We ran DFT (PBEsol) on the (11-20) face of MgZr2N [R3m] (9.8 Å thin film) and found that its work function is 3.15 eV. We ran hybrid DFT (HSE06) on a neutral lanthanum-site vacancy (V(La)) in a sheet of LaTlI (24-site supercell) (remark: doubtful) and found that its work function is 4.17 eV. When the (110) face of Ir4Rh5Ni [P4/mmm] (3.8 Å thin film) is calculated with DFT (r2SCAN), the surface energy is 2.80 J/m². When a neutral carbon interstitial defect (C(i)) in Ba2AgCu [P-1] (pure-element reservoirs, 32-atom supercell) is calculated with r²SCAN+SOC (remark: doubtful: it includes the strain energy of another functional's geometry), the defect formation energy is 1.31 eV. When BaGdO3 [R-3c] is calculated with hybrid DFT (HSE06), the net moment is 1.20 μB per atom. When Pd5AuIn6 [P2/m] is calculated with PET-OMAD-S (machine-learned potential) (remark: doubtful), the lowest optical phonon at the zone centre (negative if imaginary) is 25.28 cm⁻¹. When a germanium dopant on an aluminum site (Ge(Al)) (site 2 of 3) in In4Al3P3As4 [Cm] (substitution level 1/9) is calculated with GAM, the calculated gap between filled and empty levels is 0.000 eV. When a gold dopant on a zinc site (Au(Zn)) in Ba2ZnO3 [C2/c] (substitution level 1/4) is calculated with DFT (PBEsol), the net spin moment of the cell is 1 μB and the largest spin moment on one atom is 0.288 μB.